First-principles data

Bi$_{2}$ScS$_{4}$Br [C2/m] was studied in r2SCAN+rVV10 shifted to the HSE06 gap, where its n at 589 nm along the indicatrix axis 12° from the crystallographic c axis equals 3.11, its refractive index at 589 nm for light polarized at 38° to a equals 3.33 and its index of refraction for b-polarized light (589 nm) equals 3.35.
WMoSeS$_{3}$ [P3m1] was studied in r2SCAN+rVV10 shifted to the HSE06 gap, where its ordinary refractive index at 589 nm equals 4.90 and its refractive index for 589 nm light polarised parallel to the c-axis equals 3.18.
Na2ErScTe4 [P2/m] was studied in r2SCAN+rVV10 shifted to the HSE06 gap, where its refractive index along c* at a wavelength of 589 nm equals 2.83, its index of refraction for b-polarized light (589 nm) equals 3.32 and its refractive index n along [100] at λ = 589 nm equals 3.37.
Within r2SCAN+rVV10 shifted to the HSE06 gap, TlGaZrCl$_{6}$ [P$\bar{3}$1c] is found to have an ordinary refractive index at 589 nm of 2.14 and a refractive index for 589 nm light polarised parallel to the c-axis of 1.97.
Within r2SCAN shifted to the HSE06 gap, TlSrF$_{3}$ [R3c] is found to have an ordinary refractive index at 589 nm of 1.68 and a refractive index for 589 nm light polarised parallel to the c-axis of 1.69.
When ScPO4·2H2O (P21/c) is measured, the refractive index is 1.59 (kolbeckite, at 589 nm). Within r2SCAN shifted to the HSE06 gap, kolbeckite (ScPO$_{4}$·2H$_{2}$O) is found to have a refractive index along c* at a wavelength of 589 nm of 1.58, an index of refraction for b-polarized light (589 nm) of 1.60 and a refractive index n along [100] at λ = 589 nm of 1.61.
K$_{3}$VO$_{2}$(SO$_{4}$)$_{2}$ [P2$_{1}$] was studied in r2SCAN shifted to the HSE06 gap, where its index of refraction for b-polarized light (589 nm) equals 1.60, its n at 589 nm along the indicatrix axis 10° from the crystallographic c axis equals 1.60 and its index of refraction at 589 nm approximately perpendicular to the bc-plane equals 1.68.
C8H4BrN2OTl [P21/c] was studied in r2SCAN+rVV10 shifted to the HSE06 gap, where its index of refraction for b-polarized light (589 nm) equals 1.84, its n at 589 nm along the indicatrix axis 49° from the crystallographic c axis equals 1.97 and its refractive index at 589 nm for light polarized at 12° to a equals 2.41.
Ac$_{6}$PuO$_{12}$ [R$\bar{3}$] was studied in r2SCAN shifted to the HSE06 gap, where its ordinary refractive index at 589 nm equals 2.05 and its refractive index for 589 nm light polarised parallel to the c-axis equals 2.01.
When Cr2O3 (corundum, R-3c) is measured, the refractive index is 2.5 (at 589 nm, along c). When Cr2O3 (hexagonal, R-3c) is measured, the refractive index is 2.49 (at 589 nm, in the basal plane). Cr$_{2}$O$_{3}$ [Pbcn] was studied in r2SCAN+U shifted to the HSE06 gap, where its refractive index n along [100] at λ = 589 nm equals 2.34, its index of refraction for b-polarized light (589 nm) equals 2.36 and its refractive index for 589 nm light polarised parallel to the c-axis equals 2.39.
IrI2Cl [C2/m, No. 12] was studied in r2SCAN+rVV10 shifted to the HSE06 gap, where its n at 589 nm along the indicatrix axis 40° from the crystallographic c axis equals 2.46, its index of refraction for b-polarized light (589 nm) equals 2.70 and its refractive index at 589 nm for light polarized at 22° to a equals 2.95.
Within r2SCAN shifted to the HSE06 gap with spin–orbit coupling, Sc$_{2}$Ni$_{2}$BiSb [Pm] is found to have a RI (589 nm, ⊥ bc plane) of 4.57, an index of refraction for b-polarized light (589 nm) of 4.67 and a refractive index for 589 nm light polarised parallel to the c-axis of 4.65.
Within r2SCAN shifted to the HSE06 gap, BaZn(SeO$_{3}$)$_{2}$ [P2$_{1}$/c] is found to have a n at 589 nm along the indicatrix axis 33° from the crystallographic c axis of 1.81, an index of refraction for b-polarized light (589 nm) of 1.82 and a refractive index at 589 nm for light polarized at 30° to a of 1.87.
Ca$_{3}$SnSe$_{4}$ [Cmmm] was studied in r2SCAN+rVV10 shifted to the HSE06 gap, where its refractive index n along [100] at λ = 589 nm equals 2.90, its index of refraction for b-polarized light (589 nm) equals 2.85 and its refractive index for 589 nm light polarised parallel to the c-axis equals 2.90.
BiSeBr [P6$_{3}$mc] was studied in r2SCAN+rVV10 shifted to the HSE06 gap, where its ordinary refractive index at 589 nm equals 3.46 and its refractive index for 589 nm light polarised parallel to the c-axis equals 3.11.
Within r2SCAN shifted to the HSE06 gap, Ca$_{3}$WO$_{6}$ [R$\bar{3}$] is found to have an ordinary refractive index at 589 nm of 2.00 and a refractive index for 589 nm light polarised parallel to the c-axis of 1.98.